First-principles data

DFT (PBE) predicts that Bi2Mn2O3Se2 (space group I4/mmm) (remark: not the ground state) has an a-axis lattice constant of 4.026 Å, a c lattice constant of 19.38 Å, a theoretical density of 7.759 g cm⁻³, an average distance from each atom to its closest neighbor of 2.333 Å, a shortest bond length from Bi to its first coordination sphere of 2.364 Å and a largest Bi–ligand distance in the first coordination shell of 2.364 Å. Stillinger-Weber (force field) gives Cd2Zn2S3Se (space group P3m1) (+1.5% biaxial strain in the (0001) plane) a total energy per atom referenced to zero strain of 4.444 meV atom⁻¹ and a ⟨σ∥⟩ (tension positive) of 2.039 GPa. PET-OMAD-S (machine-learned potential) predicts that RuPt (space group P4/mmm) (-1.6% biaxial strain in the (001) plane) has a volume per atom of 13.9 Å³/atom. DFT (PBEsol) predicts that Pb2HgSn2Te5 (space group P4mm) (-1% biaxial strain in the (001) plane) has a volume per atom of 29.9 Å³/atom. PET-MAD-S 1.6 (machine-learned potential) gives Ga3AlN4 (space group Cmmm) (remark: without LO-TO splitting) a highest Γ-point phonon frequency of 684 1/cm. DFT (PBEsol) predicts that Sc3InN4 (space group C2/m) (at 6 GPa) has a volume per atom of 11.3 Å³/atom. DFT (LDA) predicts that KLiNb2O6 (space group R32) has a hole effective mass mh* harmonically averaged over directions of 1.974 m_e. PET-OMAD-S (machine-learned potential) gives cesium thallium trichloride (space group Fm-3m) (-2% uniaxial strain along [111]) a total energy per atom referenced to zero strain of 0.335 meV atom⁻¹ and a tension-positive uniaxial stress of -0.192 GPa. DFT (PBE) predicts that Zr2N2O (space group P1) (-4.5% uniaxial strain along [001], other dimensions held) has a computed Eg of 1.89 eV. GLLB-SC predicts that In6Ga2Se5S3 (space group P3m1) has a hole effective mass mh* harmonically averaged over directions of 0.280 m_e. DFT (PBE) predicts that Zn5Se2Te3 (space group R3m) has a volume per atom of 27.1 Å³/atom. PBE+D3(BJ) predicts that InGaSe2 (space group R3m) (-1.6% biaxial strain in the (0001) plane) has a volume per atom of 26.1 Å³/atom.